Calculated properties

With PET-OMat-S (machine-learned potential), we obtain for the (11-20) surface of TaAl [P-6m2] (5.9 Å film) a surface energy per unit area of 1.9 J/m2. With DFT (PBE), we obtain for the (100) face of Pt3Ge2 [Cmcm] (5.3 Å slab) a surface energy per unit area of 1.1 J/m2. Calculations on the (100) surface of PdAuSn8 [C222] (6.6 Å film) with DFT-LDA (remark: doubtful) yield a DOS near EF (about ±0.2 eV) of 0.339 states/eV per atom. Experiment gives undoped InGaP2 (phase not stated) a band gap of 1.8 eV. With DFT (PBE), we obtain for a neutral missing Ga atom (site 1 of 3) in InGaP2 [Cm] (calculated in a cell of 36 atoms) a theoretical largest eigenvalue gap in the neighborhood of the Fermi level of 0.840 eV and a theoretical HOMO-LUMO energy gap ΔEHL of 0.000 eV. With RPBE, we obtain for AsN (arsenic mononitride) [Cmc21] a theoretical Eg (direct) of 1.742 eV. With DFT (PBEsol), we obtain for Zr3TaC4 [Pm-3m] an atomic volume of 12 Å3/atom. With DFT (PBEsol), we obtain for the (11-20) surface of Pb5S3Te2 [R-3m] (8.6 Å film) an ionisation energy of 4.6 eV. With DFT (PBEsol), we obtain for the (100) face of Ga2PAs [P-4m2] (17.7 Å slab) a surface energy per unit area of 0.8 J/m2. With PET-OMat-S (machine-learned potential), we obtain for a neutral Si vacancy in HfSiC2 [R3m] (28-atom cell, from the pure elements) a ΔEf of 5.8 eV. With MACE-MPA-0 (machine-learned potential), we obtain for S substituting for Br in K4Br3Cl [Im-3m] (1 in 12) a substitution energy of 2.6 eV. Calculations on a nanosheet of BiSbSe2I2 [Pmc21] (number of layers: 1) with PBE+D3(BJ) yield a formation energy of -0.4 eV atom⁻¹. With DFT-LDA, we obtain for the (10-10) surface of wurtzite AlN [P63mc] (10.7 Å film) an average nearest-neighbor distance of 1.830 Å, a distance between the top and bottom atomic planes of the slab of 8.829 Å and a shortest nearest-neighbor distance of 1.760 Å. Calculations on TiSiO4 (titanium orthosilicate) [C2] (+0.5% biaxial strain in the (110) plane ({100} of the parent cubic lattice)) with HSE06 hybrid DFT yield a theoretical largest eigenvalue gap in the neighborhood of the Fermi level of 5.639 eV and a theoretical HOMO-LUMO energy gap ΔEHL of 5.639 eV. With DFT-LDA, we obtain for a nanosheet of ZnCd3Se4 [I-42m] (thickness of 3 layers) a hole effective mass (harmonic mean over directions) of 0.389 m0. With PBE+D3(BJ), we obtain for a substitutional Te impurity at the S site in HfZrS2Se2 [P-3m1] (1-in-8 replacement) a substitution energy of 1.4 eV. Experiment gives bulk AlAs (F-43m) a band gap of 2.16 eV (298 K). Calculations on the (110) surface of zinc-blende AlAs [F-43m] (10.0 Å film) with PBE+D3 yield a theoretical VBM–CBM gap of 0.8 eV. With DFT (PBEsol), we obtain for the (010) face of TiNbSi4 [P21/m] (3.6 Å slab) a work function Φ of 4.4 eV. With DFT (PBE), we obtain for Zn4Sn2SiGeO12 [R3] a theoretical density of 6.268 g/cm3, an average nearest-neighbor distance of 1.924 Å, a lattice parameter a of 5.168 Å, a unit-cell parameter c of 27.21 Å, an average distance from Ge to its 6 nearest neighbors of 1.932 Å and an average distance from Si to its 6 nearest neighbors of 1.839 Å. Calculations on the (010) face of Au2Ag [Immm] (10.2 Å slab) with PW91 yield a DOS near EF (about ±0.2 eV) of 0.272 states/eV per atom. Calculations on the (110) face of B2 iron rhodium (4.3 Å slab) with DFT (PBE) yield a surface energy per unit area of 1.9 J/m2. As measured, MgAl2O4 (Fd-3m) has a formation enthalpy of -2299.3 kJ/mol (spinel, 298 K). Calculations on magnesium aluminium oxide spinel [Fd-3m] with SevenNet-0 (machine-learned potential) yield a formation energy of -3.0 eV atom⁻¹. Calculations on a substitutional Sn impurity at the Nb site (site 1 of 3) in Nb3RuN4 [P3m1] (16.7% Sn-doped, under -0.75% (0001) epitaxial strain) with r2SCAN meta-GGA yield a DOS near EF (about ±0.4 eV) of 0.430 states/eV per atom. Calculations on the (11-20) face of Ca2N (calcium subnitride) [R-3m] (5.3 Å slab) with DFT (PBEsol) yield a surface energy per unit area of 0.9 J/m2. With DFT-LDA, we obtain for a substitutional Sn impurity at the Si site (site 3 of 6) in Si6CGe5 [Cm] (1-in-18 replacement) a substitution energy of 0.5 eV. Calculations on a substitutional Sn impurity at the Al site (site 7 of 7) in Al13Os4 [P-1] (1-in-26 replacement) with SevenNet-l3i5 (machine-learned potential) yield a substitution energy of 1.3 eV. Calculations on the (10-10) surface of HfN [P63/mmc] (10.8 Å film) with r2SCAN meta-GGA yield a DOS near EF (about ±0.2 eV) of 0.350 states/eV per atom. With DFT (PBEsol), we obtain for the (110) face of RhPt [P4/mmm] (9.6 Å slab) an average nearest-neighbor distance of 2.683 Å, a distance between the top and bottom atomic planes of the slab of 7.618 Å and a shortest nearest-neighbor distance of 2.667 Å. Calculations on the (11-20) face of ScAlO3 (scandium orthoaluminate) [R3c] (10.1 Å slab) with MACE-MPA-0 (machine-learned potential) yield a surface energy per unit area of 1.4 J/m2. Calculations on BaSrHf2O6 [P4/mmm] with HSE06@PBE yield a theoretical VBM–CBM gap of 5.4 eV. With HSE06 hybrid DFT, we obtain for a substitutional Sb impurity at the Te site (6-fold site) in a sheet of Bi2Te3 (dibismuth tritelluride) (1-in-21 replacement) an ionisation energy of 5.7 eV. Experiment gives bulk MgBr2 (P-3m1) a band gap of 8.2 eV. Calculations on a sheet of CdI2-type MgBr2 [P-3m1] (4 layers) with r2SCAN+D3(BJ) yield a theoretical Eg (direct) of 5.413 eV. With DFT (PBEsol), we obtain for the (0001) face of Zr2Ta3 [R-3m] (14.6 Å slab) an average nearest-neighbor distance of 2.762 Å, a distance between the top and bottom atomic planes of the slab of 13.46 Å and a shortest nearest-neighbor distance of 2.662 Å.